Calculations on MgAu2F8 (C2/m) with HSE06+D3(BJ) yield a lowest optical phonon at the zone centre (negative if imaginary) of 33.39 cm⁻¹.
Calculations on InAl5AsSb5 (P3m1) (at 3 GPa) with HSE06 yield a calculated band gap of 1.35 eV.